Within r2SCAN+rVV10 with HSE06 band edges, substitutional F on the Se site (FSe) in silver tin selenide Ag2SnSe3 [Imm2] (4d site at (0, 0.17, 0.25)) is found to have a transition level ε(+/0) measured from the VBM of 0.05 eV and a donor ionization energy (+/0) of 0.06 eV.